Computed values

## surface step SiH4* + F* → SiH3* + HF* on an Ir(211) slab carrying 12.8 preadsorbed F atoms per nm², 1.09 nm² cell
harmonic transition-state theory on RPBE//rev-vdW-DF2 results
remark: the layer rearranges into a higher form than its reference, and a lower one may exist; a pose with a barely broken bond is lower; an adsorbed state may be short-lived; it may split as it lands
log10 of the forward rate constant in s⁻¹ (200 °C, per site at unit coverages): 4.2
log10 of the forward rate constant in s⁻¹ (300 °C, per site at unit coverages): 5.8
log10 of the forward rate constant in s⁻¹ (400 °C, per site at unit coverages): 6.9